DFT results

HSE06 hybrid DFT gives the (010) BeS₂Zn surface (Pmc2₁) (18.8 Å film) an EA of 2.35 eV. optB88-vdW gives the (010) ClH₂LuO₂ surface (P2₁/m) (3.5 Å film) an EA of 1.86 eV. SCAN+rVV10 gives a two-dimensional crystal of As₂F₁₂Zn (P-1) (1 layer) an EA of 6.09 eV. TM predicts that the (010) Br₂H₂O₂PbSr surface (Cm) (8.1 Å film) has an EA of 2.19 eV. r2SCAN+D3(BJ) gives a two-dimensional crystal of As₂STe₂ (R-3m) (3 layers) an EA of 3.99 eV. HSEsol gives the (11-20) KSbZn surface (P-6m2) (6.7 Å film) an EA of 2.86 eV. mTASK predicts that the (10-10) surface of Rb2KRhCl6 (P-3m1) (12.1 Å film) has an EA of 2.65 eV. HSE06 hybrid DFT gives the (100) HgMgSe₂ surface (Pna2₁) (3.7 Å film) an EA of 3.55 eV. r2SCAN+SOC gives the (001) GeN₂Sr surface (P2₁/c) (5.2 Å film) an EA of 1.67 eV. HSE12 predicts that a two-dimensional crystal of F₆FeY has an EA of 5.00 eV. r2SCAN+rVV10 predicts that the (100) O₈SrV₃ surface (C2/m) (12.9 Å film) has an EA of 4.98 eV. HSE06 hybrid DFT predicts that the (110) AsLaPt surface (I4₁md) (8.9 Å film) has an EA of 3.53 eV. r2SCAN+D3(BJ) gives a two-dimensional crystal of At₃In (C2/m) (1 layer) an EA of 4.37 eV. GGA-PBEsol gives the (11-20) Cd₄S₃Te surface (R3m) (4.2 Å film) an EA of 3.72 eV. DFT-LDA gives the (11-20) surface of GaAl3AsSb3 (P3m1) (8.5 Å film) an EA of 3.99 eV. HISS+SOC predicts that the (11-20) Ga₂In₂PSb₃ surface (P3m1) (4.3 Å film) has an EA of 3.58 eV. HSE06 hybrid DFT gives the (100) Cl₄Cs₂I₂Pd surface (I4/mmm) (12.1 Å film) an EA of 5.18 eV. r2SCAN meta-GGA predicts that the (110) surface of FrAt (Pm-3m) (9.9 Å film) has an EA of 1.86 eV. GGA-PBEsol predicts that the (010) CdKSnTe₄Tl surface (I222) (8.4 Å film) has an EA of 4.14 eV. SCAN predicts that a two-dimensional crystal of Ga₂In₂S₃Se (Cm) (2 layers) (remark: doubtful) has an EA of 4.41 eV. DFT-LDA gives the (11-20) AlCaHSi surface (P3m1) (10.3 Å film) an EA of 3.94 eV. GGA-PBEsol gives neutral antisite Se on the In sublattice (Se_In) (site 1 of 3) in a sheet of GaIn₇Se₈ (32-atom cell) (remark: doubtful) an EA of 5.42 eV. SCAN predicts that the (100) AsB₅P₂Sb₂ surface (C2) (15.3 Å film) has an EA of 4.51 eV. r2SCAN meta-GGA gives the (100) surface of Ca4FeO5 (I4/m) (7.3 Å film) an EA of 1.04 eV.